First-principles data

- Na₂CoN (P3̄m1, #164): r2SCAN meta-GGA bulk modulus K 56 GPa
- Ge2Sb2Po5 (P-3m1): r²SCAN+D4 average volume per atom 32.0 A^3/atom